* gaseous ZrF4(NCMe)⁻, doublet, anion of: (acetonitrile)tetrafluorozirconium: ωB97X-D3(BJ) largest F-Zr-N angle 173 degrees